Simulation summary

Calculations on aqueous [CoCl(OH)(H2O)4]⁺ (octahedral, singlet) with ωB97M-V/SMD//B3LYP-D4 with no outer waters (remark: a closed shell was kept, though an open one is lower; a species may have a lower form) yield an energy of the highest occupied molecular orbital of -10.494 eV, a lowest unoccupied molecular orbital (LUMO) energy (state may be diffuse) of -0.756 eV, a continuum-model energy of solvation of -337.1 kJ/mol and a molecular dipole moment referenced to the center of mass of 6.47 D.

Calculations on the gas-phase dissociative ionization e⁻ + SeOCl2 → SeOCl + Cl⁺ + 2 e⁻ with ωB97M-V//ωB97X-D3(BJ) (remark: not checked against measurements) yield a thermochemical reaction threshold ΔE(0 K) of 15.13 eV.

Calculations on V_{Ni} in Ni3Si (trinickel silicide) (Pm-3m, #221) with r²SCAN + dilute-defect thermodynamics with r²SCAN vibrations (remark: this method missed its lab check on diffusion in compounds; uses lower magnetic states in which it wasn't relaxed) yield a log₁₀ of the thermal-equilibrium defect concentration per lattice site at 400 °C at exact stoichiometry of -10.5, a log₁₀ of the thermal-equilibrium defect concentration per lattice site at 400 °C for an 0.2 at.% Ni excess of -11.5 and a log₁₀ of the thermal-equilibrium defect concentration per lattice site at 400 °C for an 0.2 at.% Si excess of -9.4.

Calculations on an H atom (neighbours Ga at 1.60 Å (which has 3 O), In at 2.18 Å (4 O); nearest O at 2.56 and 2.65 Å) at an O vacancy holding one H (charge +1; as H on metal; the missing O was bonded to 2 In and 1 Ga; nearest metals Ga at 1.8 Å, In at 2.2 Å, In at 2.4 Å, Ga at 3.4 Å and Zn at 3.5 Å) in amorphous multicomponent oxide with In, Ga and Zn cations in a mole ratio of 3:1:2 with HSE06 on r²SCAN geometries (remark: such values missed their lab check, which had only other elements; a learned potential made the glass) yield a quadrupolar coupling C_Q(²H) of 0.074 MHz and an asymmetry parameter η of the electric field gradient tensor of 0.23.

With r²SCAN ΔSCF on r²SCAN+rVV10 geometries, we obtain for a W atom (bonded to 4 N, and to 2 O of the surface) of intact adsorbed W(NtBu)2(NMe2)2 on clean α-Al2O3(0001) (surface concentration Γ = 0.73 nm⁻²) (remark: not checked against measurements; less sure for a transition metal in a compound) an initial-state part of the W 4f7/2 shift (relative to W bonded to 4 N in gaseous W(NtBu)2(NMe2)2) of 2.72 eV.

Calculations on the CH2CCH* + O* → CHCCH* + OH* step on the (321) surface of Mo with optB88-vdW//rev-vdW-DF2 (remark: the same calculation in rev-vdW-DF2 missed its lab check) yield a reaction barrier referenced to the separately adsorbed reactants of 1.63 eV.

Calculations on gaseous BCl3(NMe3) (name: trichloro(trimethylamine)boron) with ωB97M-V without VV10//ωB97X-D3(BJ) (remark: not checked against measurements) yield an electronic contribution to the mean static polarizability of 15.0 Å3.

With r2SCAN, we obtain for oxygen vacancy near the a-HfO2/a-InGaZnO4 interface (z = 2.4 Å into amorphous InGaZnO4, with z = 0 at interface 1) (remark: one site in one model; one charge is only metastable; the glass itself may hold the carrier; includes a wider rearrangement of the stack; a lower structure may be missing; the same calculation in HSE06 missed its lab check) a thermodynamic transition level ε(+2/0) relative to the valence band maximum of amorphous InGaZnO4 of 2.04 eV.